DFT results

At the r2SCAN level, the tetragonal Mg2BeSi3P6 (106) surface (I-42d, tetragonal) shows a surface energy per unit area of 0.9 J/m².
At the r2SCAN level, the (110) face of monoclinic Cr2N (chromium nitride) (P2_1/c, monoclinic) shows a surface energy per unit area of 1.9 J/m².
At the r2SCAN+rVV10 level, the (111) surface of NO2F (C2/c) shows a surface energy per unit area of 0.1 J/m².
According to r2SCAN, the (311) face of cubic Mg6NiO8 (magnesium nickel oxide) (Fm-3m, cubic) (spin polarization neglected) (remark: may be polar) has a surface energy per unit area of 2.2 J/m².
At the r2SCAN level, the (20-1) face of monoclinic Au2SnS2 (gold tin sulfide) (P2_1/c, monoclinic) shows a surface energy per unit area of 0.2 J/m².
At the r2SCAN level, the stannite-type Cu2CdSiTe4 (103) surface shows a surface energy per unit area of 0.4 J/m².
According to r2SCAN, the hexagonal intermetallic PdBi (11-20) surface (P6_3/mmc, hexagonal) has a surface energy per unit area of 0.8 J/m².
According to r2SCAN, the (11-20) surface of CaY4ReIr2AlH24 (R3m) has a surface energy per unit area of 0.8 J/m².
According to PBEsol, the tetragonal Hf4Si3AsTe4 (001) surface (P-42m, tetragonal) has a surface energy per unit area of 0.1 J/m².
At the r2SCAN level, the (001) face of tetragonal La3Al4O7 (lanthanum aluminum oxide) (I4/mmm, tetragonal) shows a surface energy per unit area of 0.6 J/m².
At the r2SCAN level, the monoclinic Pb2GeTa4O13 (211) surface (P2_1, monoclinic) shows a surface energy per unit area of 1.0 J/m².
According to r2SCAN, the (0001) surface of Na3Ti4O8 (R-3m) has a surface energy per unit area of 0.7 J/m².
At the r2SCAN+rVV10 level, the (311) face of orthorhombic BaSn5S6 (barium tin sulfide) (Pmn2_1, orthorhombic) shows a surface energy per unit area of 0.5 J/m².
At the r2SCAN+U level, the (01-12) face of rhombohedral CaMnO3 (calcium manganese oxide) (R-3, rhombohedral) shows a surface energy per unit area of 1.0 J/m².
According to r2SCAN, the triclinic In4B9Se9 (101) surface (P-1, triclinic) (remark: perhaps lowered by a distortion) has a surface energy per unit area of 0.1 J/m².
At the r2SCAN level, the triclinic CuGaGeSiAs2P2 (001) surface (P1, triclinic) (remark: may be polar) shows a surface energy per unit area of 0.9 J/m².
According to PBEsol, the triclinic Ba2La2Ga9Al3Th2N18 (010) surface (P1, triclinic) has a surface energy per unit area of 1.2 J/m².
According to r2SCAN, the ζ′-Au5Sn (11-20) surface has a surface energy per unit area of 0.6 J/m².
At the r2SCAN+rVV10 level, the (013) surface of Bi4O4I3Cl (Amm2) shows a surface energy per unit area of 0.5 J/m².
According to r2SCAN, the (213) surface of PdPtHg2 (I4/mmm) has a surface energy per unit area of 1.0 J/m².
According to r2SCAN, the (10-17) surface of ilmenite-type MgGeO3 (R-3) has a surface energy per unit area of 1.3 J/m².
According to r2SCAN+rVV10, the (111) surface of CaBi2Ta2O9 (C2/m) (remark: perhaps lowered by a distortion) has a surface energy per unit area of 1.2 J/m².
According to r2SCAN+rVV10, the tetragonal Sr4As2O (110) surface (I4/mmm, tetragonal) has a surface energy per unit area of 0.8 J/m².
According to r2SCAN+rVV10, the trigonal Mg2InSbTe2 (01-13) surface (P3m1, trigonal) has a surface energy per unit area of 0.6 J/m².